Computed values

| compound | space group | theory | enthalpy of formation [eV/atom] |
|---|---|---|---|
| ordered Sn0.4Si0.4Ge0.2 | R3m | r²SCAN+SOC | 0.12 |